DFT results

Sr2Au4GaAl3 (P-4m2); r2SCAN; number of 5d electrons per gold atom in filled states: 9.6; mean energy of the filled gold 5d states measured from the Fermi level: -5.28 eV; number of 4s electrons per gallium atom in filled states: 1.4; mean energy of the filled gallium 4s states measured from the Fermi level: -6.29 eV; number of 4p electrons per gallium atom in filled states: 2.5; mean energy of the filled gallium 4p states measured from the Fermi level: -2.99 eV
SrMg2Br6 (P-31m); r2SCAN+rVV10; number of 4p electrons per bromine atom in filled states: 5.8; occupied Br 4p band centre relative to the VBM: -1.33 eV
NiPt2Ge3 (C2/m); r2SCAN; number of 4p electrons per germanium atom in filled states: 2.7; mean energy of the filled germanium 4p states measured from the Fermi level: -4.15 eV
Ba3Au3Zn8 (C2/m); r2SCAN; number of 5p electrons per barium atom in filled states: 6.0; mean energy of the filled barium 5p states measured from the Fermi level: -13.82 eV; number of 5d electrons per gold atom in filled states: 9.8; mean energy of the filled gold 5d states measured from the Fermi level: -4.81 eV; number of 3d electrons per zinc atom in filled states: 10; mean energy of the filled zinc 3d states measured from the Fermi level: -7.51 eV